| formula | symmetry | functional | mean atomic volume [Å³/atom] |
|---|---|---|---|
| GaSiAsSe | P-6m2, hexagonal | r2SCAN+D4 | 23.8 |